bare cubic TaN(100), distorted, tetrakis(dimethylamido)hafnium adsorbed, 1.54 nm² cell by r²SCAN+rVV10 (remark: a structure isn't fully relaxed; includes a rearrangement of the surface; the ideal slab's distortion is peculiar to this cell) → shortest adsorbate–surface Hf–N distance (Hf of the adsorbate, N of the surface) 2.03 angstrom, shortest adsorbate–surface N–Ta distance (N of the adsorbate, Ta of the surface) 2.22 angstrom, maximum Hf-N bond elongation upon adsorption 14 %, net Bader charge on the adsorbed molecule -0.27 e
α-cristobalite SiO2(101) with 4.9 NH2 per nm², tetrakis(ethylmethylamido)hafnium adsorbed, 1.63 nm² cell by r²SCAN+rVV10 (remark: the slab has a lower form; the surface is metastable, as it has a lower form) → shortest adsorbate–surface Hf–N distance (Hf of the adsorbate, N of the surface) 2.61 angstrom, net Bader charge on the adsorbed molecule -0.02 e